Calculated properties

PbS<sub>2</sub> [#58], (100)-oriented surface, 10.8 Å thin film
functional: HSE06
mean distance to the nearest neighbour: 2.290 Å
distance between the film's outermost nuclei: 9.407 Å
shortest distance between two atoms: 2.060 Å

Pt<sub>2</sub>Se<sub>3</sub>Te [#12], In at the Pt position (next to 5 Se and 1 Te), substitution level 1/12
functional: r²SCAN
density of states within about 0.4 eV of the Fermi level: 0.194 states/eV per atom

La<sub>3</sub>In<sub>2</sub>Ga [#164]
functional: PBEsol
elastic constant C33: 112.9 GPa
elastic constant C44: 21.24 GPa
Poisson's ratio (Hill average): 0.316
longitudinal speed of sound in a polycrystal: 3.502 km/s
transverse speed of sound in a polycrystal: 1.815 km/s
elastic Debye temperature: 198.5 K

Fe<sub>5</sub>Pt<sub>4</sub>Pd [#123]
functional: r²SCAN
transverse speed of sound in a polycrystal: 2.432 km/s
elastic Debye temperature: 337.6 K

BaAl [#166], Ga at the Al position, substitution level 1/14
functional: PBEsol0
remark: doubtful
computed widest gap near the Fermi level: 0.938 eV
computed gap between filled and empty levels: 0.938 eV

Mg<sub>4</sub>Au<sub>2</sub>In [#166], (10-11)-oriented surface, 7.9 Å thin film
functional: HSE06
work function: 3.44 eV

MgCd<sub>2</sub>Hf<sub>3</sub>N<sub>6</sub> [#157]
functional: r²SCAN
volume: 13.2 Å³/atom

MoFeSr2O6 (100) surface [I4/m, no. 87], 11.0 Å thick layer
functional: PBEsol
work function: 4.16 eV

Ta<sub>5</sub>W<sub>2</sub> [#166]
functional: EAM (force field)
remark: without LO-TO splitting
top optical phonon: 168 cm-1

Zr<sub>6</sub>VGa<sub>2</sub>, film with its surfaces parallel to the (10-10) planes, ~13 Å thick, indexed on the ordered crystal's axes, outermost Ga replaced by Sn
functional: LDA
density of states within about 0.2 eV of the Fermi level: 1.177 states/eV per atom

CaBi<sub>2</sub>O<sub>4</sub> [#43], (010)-oriented surface, 8.9 Å thin film
functional: HSE12s
ionization energy: 5.59 eV

YSc<sub>5</sub>InN<sub>7</sub> [#8], C at the N position (site 3 of 7), substitution level 1/28
functional: PBEsol
remark: doubtful
net spin moment of the cell: 0.346 μB
largest spin moment on one atom: 0.085 μB

CaY<sub>3</sub>Zr<sub>2</sub>N<sub>6</sub> [#12], neutral N vacancy (next to 1 Ca, 3 Y and 2 Zr), 36-atom simulation cell
functional: PBEsol
density of states within about 0.4 eV of the Fermi level: 0.184 states/eV per atom

W<sub>4</sub>S<sub>6</sub>TeSe [#6]
functional: BEEF-vdW
energy of formation: -0.68 eV/atom

Ba<sub>3</sub>Sr<sub>2</sub>Pt, film with its surfaces parallel to the (100) planes, ~9 Å thick, indexed on the ordered crystal's axes, outermost Ba replaced by Rb
functional: HSE06
work function: 2.25 eV

D019 WIr<sub>3</sub> [#194], Fe at the W position, substitution level 1/6
functional: PBEsol
density of states within about 0.4 eV of the Fermi level: 0.558 states/eV per atom
spin polarisation near the Fermi level: 1.84 %
net spin moment of the cell: 4.314 μB
largest spin moment on one atom: 3.075 μB